Relaxed structures from a DFT study of Be on Al's site at the As core of the 90° Shockley partial in AlAs (F-43m)

They can include metastable forms and reference structures, such as a clean host or a free molecule. Learned potentials proposed many of the starting structures, and made any amorphous part.

The defect in the dipole's cell (Al287As288Be, net moment 1 μB), relaxed in r2SCAN:
576
Lattice="19.6482 -19.728 0.0167 22.0094 19.728 -0.0284 0 0 16.0645" pbc="T T T"
Al 22.732 -16.021 0.01
Al 18.003 -12.736 0.008
As 10.99 -10.275 0.021
As 17.978 -10.27 0.007
Al 20.301 -9.45 0.005
As 20.342 -6.987 0.005
As 27.232 -6.997 0.003
Al 22.662 -6.158 0.002
Al 29.542 -6.203 0.022
Al 8.612 -6.136 0.016
As 8.521 -3.674 0.017
As 22.795 -3.695 0
As 29.614 -3.742 0.016
Al 3.813 -2.868 0.007
Al 18.213 -2.873 0.002
As 18.575 -0.428 -0.002
Al 1.101 0.418 0.005
Al 7.93 0.418 0.05
As 35.475 2.831 0
As 21.198 2.876 -0.004
Al 23.532 3.713 -0.007
Al 16.689 3.759 -0.002
As 30.658 6.09 0.032
As 16.752 6.199 0.007
As 23.639 6.172 -0.001
Al 19.051 7.005 0.001
Al 25.972 6.983 0.003
Al 32.988 6.958 -0.004
As 12.155 9.427 -0.01
As 26.002 9.45 0
As 19.066 9.456 0.006
Al 14.458 10.225 0.03
Al 21.367 10.284 -0.004
Al 28.331 10.271 0.011
As 21.322 12.744 -0.009
As 28.301 12.74 -0.006
Al 16.712 13.503 -0.007
Al 23.629 13.567 -0.013
As 3.449 -0.417 0.06
Al 30.677 3.591 0.051
As 14.428 12.667 0.075
Al 31.926 -2.964 0.216
Al 13.99 0.622 0.23
As 32.468 -0.548 0.601
Al 11.633 0.616 1.393
As 34.732 -0.602 1.723
As 12.256 -3.585 1.865
As 28.853 -0.472 1.942
Al 24.379 0.428 1.935
As 10.97 2.942 1.924
As 16.977 -16.844 2.007
Al 19.287 -16.017 2.014
As 19.173 -13.558 2.013
As 26.066 -13.522 1.992
Al 14.475 -12.768 2.016
Al 21.483 -12.736 2.012
As 14.476 -10.282 2.013
As 21.452 -10.276 2.01
As 28.338 -10.272 1.998
Al 16.812 -9.452 2.016
Al 30.653 -9.516 2.01
Al 9.829 -9.412 2.032
Al 23.758 -9.446 2.011
As 30.643 -7.085 2.015
As 16.857 -6.98 2.021
As 23.79 -6.99 2.009
As 9.841 -6.915 2.022
Al 19.196 -6.162 2.015
Al 26.101 -6.181 2.006
Al 12.191 -6.074 1.955
As 5.03 -3.675 2.024
As 19.333 -3.698 2.02
As 26.199 -3.72 2.001
Al 35.133 -3.023 2.004
Al 21.675 -2.86 2.005
Al 28.508 -2.927 2.011
Al 14.696 -2.829 1.988
As 22.023 -0.41 1.989
Al 17.532 0.418 2.029
Al 39.304 0.429 1.953
As 4.228 2.871 1.998
As 17.766 2.874 2.008
As 24.7 2.878 1.992
Al 34.193 3.574 2.007
Al 20.074 3.708 2.008
Al 27.074 3.675 1.996
Al 6.487 3.761 1.964
Al 13.237 3.807 1.978
As 27.145 6.146 2.008
As 34.149 6.077 1.999
As 13.297 6.238 2.007
As 20.179 6.166 2.009
Al 29.497 6.944 2.041
Al 8.712 7.019 1.959
Al 15.607 6.994 2.016
Al 22.491 6.999 2.008
As 15.613 9.435 2.033
As 29.517 9.436 2.018
As 22.522 9.462 2.007
Al 17.907 10.262 2.013
Al 24.841 10.286 2.007
As 17.863 12.715 2.01
As 24.81 12.752 1.999
Al 20.153 13.553 1.999
Al 27.131 13.586 2.003
As 20.032 16.011 1.98
Al 22.319 16.85 1.978
As 21.987 19.305 1.976
Al 32.93 -6.288 2.118
Al 7.355 -2.805 2.058
As 15.24 -0.422 2.066
Al 4.637 0.426 2.051
As 31.769 2.772 2.147
As 7.022 -0.353 2.177
As 32.879 -3.855 2.251
Al 31.119 0.379 2.414
As 11.796 -0.397 3.707
Al 11.192 -2.779 3.933
As 38.106 -0.421 3.91
Al 27.714 0.415 3.897
Al 35.715 0.41 3.855
As 20.444 -16.852 4.02
Al 22.741 -16.021 4.024
As 15.677 -13.569 4.02
As 22.63 -13.566 4.021
Al 18.002 -12.743 4.02
Al 24.926 -12.738 4.015
As 10.992 -10.282 4.034
As 17.98 -10.279 4.02
As 24.885 -10.288 4.016
Al 20.302 -9.456 4.019
Al 27.188 -9.489 4.009
Al 13.316 -9.41 4.014
As 27.186 -7.052 4.016
As 20.345 -6.994 4.018
As 13.339 -6.916 3.995
Al 29.502 -6.333 4.023
Al 22.662 -6.161 4.015
Al 15.698 -6.128 4.026
Al 8.684 -6.024 4.033
As 29.492 -3.916 4.007
As 36.273 -3.764 4.035
As 15.802 -3.657 4.036
As 22.79 -3.702 4.012
As 8.712 -3.503 4.036
Al 3.791 -2.877 4.022
Al 18.188 -2.856 4.024
Al 25.111 -2.876 4.006
As 3.448 -0.423 4.016
As 25.406 -0.421 3.979
Al 1.119 0.422 3.993
Al 20.919 0.424 4.025
As 28.217 2.839 4.033
As 14.327 2.874 3.969
As 21.21 2.876 4.012
As 35.45 2.856 4.001
As 7.571 3.014 3.997
Al 16.628 3.696 4.009
Al 23.545 3.709 4.004
Al 37.79 3.694 3.981
Al 9.868 3.799 3.954
As 9.859 6.238 3.962
As 16.724 6.152 4.022
As 23.652 6.174 4.011
Al 12.157 7.026 4.009
Al 19.029 6.978 4.015
Al 25.985 6.996 4.013
Al 32.993 6.951 4.014
As 19.053 9.434 4.017
As 12.15 9.459 4.018
As 26.024 9.47 4.012
Al 14.464 10.218 4.046
Al 21.356 10.271 4.014
Al 28.357 10.308 4.019
As 21.313 12.731 4.006
As 28.36 12.8 4.006
Al 16.717 13.509 4.027
Al 23.62 13.557 4.003
As 23.496 16.017 3.989
Al 18.871 16.855 3.979
As 18.568 -0.411 4.073
Al 14.092 0.409 4.052
Al 30.632 3.613 4.142
As 30.651 6.1 4.08
As 14.443 12.652 4.086
Al 31.705 -3.04 4.263
Al 8.033 0.618 4.252
As 31.198 -0.622 4.78
Al 10.379 0.614 5.406
As 28.891 -0.616 5.779
As 34.809 -0.479 5.917
Al 39.293 0.42 5.928
As 10.979 2.945 5.941
As 16.957 -16.853 6.021
Al 19.276 -16.027 6.027
As 19.165 -13.566 6.031
As 26.065 -13.522 6.037
Al 14.512 -12.729 6.029
Al 21.477 -12.744 6.03
As 14.492 -10.256 6.019
As 21.444 -10.284 6.029
As 28.339 -10.272 6.019
Al 23.75 -9.457 6.023
Al 30.648 -9.496 6.045
Al 9.831 -9.414 6.042
Al 16.826 -9.443 6.026
As 16.869 -6.978 6.022
As 23.776 -7.003 6.026
As 9.842 -6.918 6.038
Al 19.205 -6.161 6.025
Al 26.087 -6.21 6.026
Al 12.189 -6.073 6.023
As 26.163 -3.759 6.024
As 5.009 -3.704 6.022
As 19.341 -3.702 6.022
As 12.249 -3.58 6.024
Al 28.475 -3.034 6.006
Al 21.682 -2.864 6.022
Al 35.122 -2.942 6.032
Al 7.324 -2.825 6.028
As 22.035 -0.416 6.028
Al 24.363 0.439 6.008
As 4.221 2.878 6.021
As 17.746 2.867 6.021
As 24.683 2.887 6.021
Al 13.268 3.741 5.981
Al 20.066 3.698 6.017
Al 27.041 3.699 6.021
Al 34.276 3.687 6.047
Al 6.489 3.76 6.031
As 13.291 6.188 6.004
As 20.174 6.16 6.022
As 27.136 6.165 6.03
As 34.197 6.155 6.024
Al 8.715 7.014 5.982
Al 15.595 6.981 6.03
Al 22.489 6.99 6.019
As 22.519 9.453 6.02
As 29.512 9.456 6.036
Al 17.908 10.245 6.026
Al 24.838 10.274 6.019
As 17.872 12.694 6.024
As 24.801 12.738 6.01
Al 20.155 13.556 6.012
Al 27.122 13.564 6.009
As 20.033 16.018 5.991
Al 22.322 16.856 5.995
As 22.002 19.315 5.968
As 30.641 -7.06 6.054
Al 32.943 -6.292 6.11
Al 14.664 -2.805 6.064
As 6.777 -0.416 6.103
Al 4.488 0.421 6.055
Al 17.386 0.422 6.072
Al 29.482 6.973 6.065
As 15.607 9.426 6.052
As 32.905 -3.856 6.197
As 14.995 -0.355 6.185
As 31.944 2.827 6.175
Al 32.592 0.445 6.487
As 10.226 -0.413 7.71
Al 10.842 -2.804 7.942
Al 27.967 0.415 7.928
Al 35.958 0.396 7.884
As 20.435 -16.854 8.038
Al 22.731 -16.021 8.042
As 15.68 -13.56 8.042
As 22.633 -13.561 8.039
Al 18.005 -12.736 8.042
Al 24.921 -12.698 8.032
As 17.979 -10.271 8.039
As 24.899 -10.25 8.033
Al 20.301 -9.45 8.038
Al 27.209 -9.451 8.027
Al 13.325 -9.435 8.033
As 13.367 -6.958 8.011
As 20.343 -6.986 8.038
As 27.231 -6.998 8.036
Al 15.718 -6.153 8.033
Al 22.663 -6.158 8.036
Al 8.612 -6.136 8.049
As 36.273 -3.794 8.022
As 8.52 -3.674 8.049
As 15.851 -3.693 8.03
As 22.798 -3.694 8.033
Al 3.812 -2.868 8.04
Al 18.214 -2.872 8.035
Al 25.124 -2.861 8.027
As 18.577 -0.427 8.031
As 25.572 -0.416 7.958
As 38.265 -0.434 7.971
Al 1.099 0.417 8.038
Al 20.903 0.425 8.019
As 35.474 2.831 8.041
As 7.629 2.884 8.013
As 21.199 2.877 8.029
As 28.251 2.858 8.009
As 14.394 3.019 8.018
Al 23.533 3.713 8.029
Al 37.796 3.704 8.016
Al 9.881 3.779 7.955
Al 16.689 3.759 8.03
As 9.855 6.217 7.985
As 16.752 6.2 8.038
As 23.639 6.172 8.032
Al 12.161 6.992 8.013
Al 19.051 7.006 8.033
Al 25.972 6.984 8.04
Al 32.992 6.962 8.039
As 12.155 9.428 8.023
As 26.002 9.45 8.033
As 19.065 9.458 8.038
Al 21.367 10.285 8.028
Al 28.331 10.27 8.046
As 21.321 12.744 8.023
As 28.301 12.739 8.026
Al 16.718 13.488 8.028
Al 23.629 13.567 8.019
As 23.51 16.027 8.006
Al 18.879 16.83 8.007
As 10.99 -10.273 8.055
Al 29.541 -6.208 8.057
As 29.607 -3.744 8.054
As 3.447 -0.418 8.093
Al 7.929 0.418 8.081
Al 30.649 3.621 8.145
As 30.656 6.108 8.073
Al 14.457 10.226 8.062
As 14.427 12.67 8.109
Al 31.927 -3.013 8.27
Al 13.989 0.622 8.263
As 32.475 -0.606 8.785
Al 11.633 0.616 9.423
As 34.779 -0.613 9.781
As 12.256 -3.584 9.897
As 16.977 -16.844 10.045
Al 19.287 -16.017 10.048
As 19.174 -13.558 10.047
As 26.066 -13.522 10.025
Al 21.483 -12.735 10.045
As 14.476 -10.283 10.046
As 21.452 -10.276 10.043
As 28.338 -10.271 10.031
Al 16.812 -9.452 10.049
Al 30.653 -9.514 10.044
Al 23.759 -9.446 10.044
As 23.792 -6.989 10.042
Al 19.196 -6.162 10.048
Al 26.102 -6.179 10.041
Al 12.191 -6.074 9.988
As 26.203 -3.719 10.036
Al 35.144 -3.044 10.05
Al 21.677 -2.86 10.038
Al 14.696 -2.829 10.02
As 28.876 -0.473 9.991
As 22.028 -0.409 10.021
Al 24.386 0.428 9.973
Al 39.311 0.43 10.005
As 4.228 2.871 10.03
As 10.97 2.941 9.956
As 17.765 2.875 10.039
As 24.702 2.878 10.027
Al 20.074 3.709 10.04
Al 27.077 3.674 10.046
Al 6.487 3.761 9.996
Al 13.237 3.807 10.01
As 27.146 6.145 10.043
As 34.15 6.076 10.037
As 13.297 6.238 10.039
As 20.179 6.167 10.041
Al 8.713 7.019 9.991
Al 15.607 6.994 10.047
Al 22.491 7 10.041
As 22.522 9.462 10.039
Al 17.908 10.261 10.048
Al 24.841 10.287 10.04
As 24.809 12.753 10.031
Al 20.154 13.551 10.033
Al 27.131 13.586 10.036
As 20.034 16.009 10.019
Al 22.32 16.85 10.014
As 21.991 19.305 10.014
Al 14.475 -12.768 10.053
Al 9.829 -9.412 10.068
As 30.644 -7.083 10.05
As 16.858 -6.98 10.053
As 9.841 -6.915 10.055
As 5.03 -3.675 10.056
As 19.334 -3.698 10.052
Al 28.513 -2.926 10.059
Al 7.354 -2.805 10.089
As 15.24 -0.422 10.098
Al 4.636 0.426 10.083
Al 17.532 0.419 10.061
Al 34.195 3.572 10.061
Al 29.497 6.945 10.092
As 15.613 9.435 10.064
As 29.517 9.437 10.055
As 17.863 12.714 10.05
Al 32.933 -6.292 10.16
As 7.022 -0.353 10.208
As 31.771 2.772 10.199
As 32.885 -3.86 10.313
Al 31.114 0.389 10.58
As 11.795 -0.397 11.738
Al 24.927 -12.736 12.048
As 24.888 -10.286 12.049
Al 27.19 -9.485 12.042
Al 13.315 -9.411 12.048
As 27.192 -7.047 12.049
As 13.339 -6.917 12.027
Al 22.662 -6.161 12.048
As 29.508 -3.904 12.047
As 22.791 -3.701 12.044
Al 25.112 -2.875 12.041
Al 11.191 -2.779 11.965
As 25.415 -0.421 12.014
As 38.1 -0.423 11.952
Al 1.122 0.423 12.031
Al 27.728 0.412 11.95
Al 35.701 0.4 11.956
As 14.327 2.874 12.001
As 21.21 2.876 12.044
As 35.45 2.851 12.046
As 7.571 3.014 12.029
Al 16.628 3.696 12.041
Al 23.544 3.709 12.037
Al 37.783 3.693 12.019
Al 9.868 3.799 11.986
As 9.859 6.238 11.994
As 23.651 6.174 12.043
Al 12.157 7.025 12.042
Al 19.028 6.978 12.048
Al 25.985 6.995 12.048
As 26.024 9.47 12.044
Al 21.356 10.271 12.047
As 21.314 12.731 12.041
As 28.36 12.801 12.039
Al 23.62 13.557 12.036
As 23.497 16.016 12.023
Al 18.869 16.855 12.017
As 20.445 -16.851 12.054
Al 22.741 -16.02 12.057
As 15.676 -13.57 12.055
As 22.631 -13.565 12.053
Al 18.001 -12.743 12.054
As 10.992 -10.284 12.067
As 17.98 -10.279 12.052
Al 20.302 -9.456 12.051
As 20.345 -6.994 12.05
Al 29.508 -6.321 12.059
Al 15.698 -6.129 12.059
Al 8.683 -6.023 12.066
As 36.271 -3.76 12.088
As 15.802 -3.658 12.068
As 8.711 -3.502 12.068
Al 3.791 -2.877 12.055
Al 18.188 -2.856 12.055
As 3.45 -0.423 12.05
As 18.568 -0.411 12.104
Al 14.091 0.409 12.083
Al 20.918 0.424 12.055
As 28.234 2.837 12.07
As 30.655 6.085 12.119
As 16.723 6.152 12.053
Al 32.99 6.947 12.057
As 19.053 9.434 12.051
As 12.15 9.458 12.05
Al 14.466 10.215 12.079
Al 28.357 10.31 12.054
As 14.447 12.646 12.123
Al 16.716 13.514 12.067
Al 30.673 3.588 12.241
Al 31.709 -2.988 12.324
Al 8.033 0.618 12.283
As 31.28 -0.574 12.934
Al 10.379 0.614 13.439
As 28.919 -0.609 13.821
Al 28.478 -3.019 14.04
As 34.664 -0.446 13.956
Al 24.359 0.438 14.038
Al 39.288 0.418 13.966
As 10.979 2.945 13.973
Al 13.268 3.741 14.012
Al 20.065 3.697 14.049
As 13.291 6.187 14.036
Al 8.715 7.014 14.015
As 24.801 12.738 14.043
Al 20.154 13.557 14.046
Al 27.122 13.565 14.042
As 20.033 16.018 14.028
Al 22.321 16.857 14.029
As 22.001 19.315 14.003
As 16.958 -16.853 14.054
Al 19.275 -16.026 14.06
As 19.166 -13.565 14.064
As 26.065 -13.522 14.069
Al 14.5 -12.739 14.062
Al 21.477 -12.743 14.062
As 14.489 -10.262 14.051
As 21.445 -10.283 14.061
As 28.339 -10.272 14.051
Al 23.751 -9.455 14.055
Al 30.648 -9.496 14.077
Al 9.83 -9.414 14.074
Al 16.822 -9.446 14.059
As 30.641 -7.062 14.086
As 16.868 -6.981 14.054
As 23.778 -7.001 14.058
As 9.841 -6.918 14.07
Al 32.942 -6.291 14.143
Al 19.203 -6.163 14.057
Al 26.089 -6.206 14.058
Al 12.189 -6.073 14.055
As 26.167 -3.756 14.056
As 5.009 -3.703 14.055
As 19.34 -3.703 14.053
As 12.249 -3.58 14.056
Al 21.68 -2.865 14.054
Al 35.097 -2.883 14.063
Al 7.325 -2.825 14.06
Al 14.663 -2.805 14.096
As 6.78 -0.415 14.136
As 22.032 -0.417 14.058
Al 4.491 0.422 14.088
Al 17.386 0.422 14.104
As 4.221 2.879 14.054
As 17.745 2.867 14.053
As 24.684 2.887 14.052
Al 27.046 3.694 14.052
Al 34.225 3.651 14.085
Al 6.49 3.76 14.064
As 34.19 6.133 14.056
As 20.173 6.159 14.055
As 27.138 6.162 14.061
Al 15.596 6.979 14.063
Al 22.489 6.99 14.051
Al 29.487 6.97 14.097
As 15.609 9.423 14.085
As 22.519 9.452 14.052
As 29.512 9.455 14.067
Al 17.907 10.246 14.06
Al 24.838 10.275 14.051
As 17.872 12.695 14.06
As 32.907 -3.865 14.232
As 14.994 -0.355 14.217
As 31.958 2.677 14.212
Be 32.591 0.424 14.488
As 10.227 -0.413 15.744
Al 27.956 0.413 15.935
Al 35.908 0.388 15.877
As 13.367 -6.959 16.042
As 36.26 -3.779 16.043
Al 10.843 -2.805 15.974
As 25.561 -0.416 15.989
As 38.234 -0.431 15.994
Al 20.901 0.425 16.049
As 7.629 2.885 16.046
As 28.256 2.854 16.037
Al 37.788 3.703 16.046
Al 9.881 3.779 15.988
As 9.855 6.217 16.017
Al 12.161 6.992 16.045
As 23.511 16.027 16.038
Al 18.868 16.837 16.036
As 20.436 -16.854 16.069
As 15.68 -13.56 16.072
As 22.633 -13.56 16.071
Al 24.921 -12.698 16.064
As 24.899 -10.25 16.065
Al 13.323 -9.437 16.063
Al 27.209 -9.449 16.059
Al 15.717 -6.154 16.065
As 15.85 -3.694 16.063
Al 25.12 -2.86 16.056
As 14.394 3.019 16.05
